Computed values

- α-cristobalite SiO2(101) with 4.9 single silanols per nm², etch step (*O)2SiF2 + H2O(g) → (*O)SiF2(OH) + *OH (H2O breaking the Si-O back bond; once the site has reacted with 1 HF), 1.63 nm² cell: transition-state theory on r²SCAN+rVV10 (remark: this method missed its lab check on barriers; a higher saddle may lie on the way) log10 of the rate of crossing the barrier in s⁻¹ (from the gas at 1 Torr, per free site, 250 °C) -4.1, log10 of the rate of crossing the barrier in s⁻¹ (from the gas at 1 Torr, per free site, 600 °C) -1.7, log10 of the rate constant of crossing the barrier in s⁻¹ (from the adsorbed state, 25 °C) -8.6, log10 of the rate constant of crossing the barrier in s⁻¹ (from the adsorbed state, 250 °C) 0.2, log10 of the rate constant of crossing the barrier in s⁻¹ (from the adsorbed state, 600 °C) 5.0
- amorphous-phase InGaZnO4, O atom (bonded to 1 Ga and 2 Zn; 3.46 Å from the defect) at an O vacancy (charge +2; the missing O was bonded to 1 Ga and 2 Zn; nearest metals Zn at 2.3 Å, Zn at 3.0 Å, Ga at 3.4 Å, Zn at 3.5 Å and Ga at 3.6 Å): LAK on r²SCAN geometries (remark: such values missed their lab check; a learned potential made the glass; includes a lasting rearrangement of the glass) quadrupole coupling C_Q of ¹⁷O 3.82 MHz